Computed values

## interstitial H in amorphous In2O3 (in cells of 150 atoms)
HSE06 (relaxed in HSE06) results
remark: a learned potential made the glass; not checked against measurements; the RPA puts such levels lower in energy; some of its traps are shallow in r2SCAN, and may ionise in a larger cell
SD over samples of the (+1/-1) charge-transition level between the most stable sites of each charge: 0.30 eV